[PET-OMat-S (machine-learned potential)] ferrite (iron), silicon substitutional (SiFe), substituted fraction x = 1/32: energy of substitution = -1.25 eV